Calculated properties

Within RPBE on rescaled r²SCAN geometries, cleavage through a sheet of Hf on Rh sites in the (111) plane of Rh [Fm-3m] (4.0 Hf per nm² or 1 per 4 primitive cells of the plane, neutral cell, cut between atomic planes 2.19 Å apart) (remark: the same calculation in r2SCAN missed its lab check; may be of another magnetic state) is found to have an E$_{seg}$ per Hf atom (bulk → relaxed cleavage surface, negative values weaken cohesion) of 0.14 eV and a relative change in relaxed work of separation with respect to the pure crystal of 2.4 %.